DFT results

Q: What does rev-vdW-DF2 give for TaMo2S3Se3 [Cm]?
A: The DOS within ~0.4 eV of E_F is 0.377 states/eV per atom.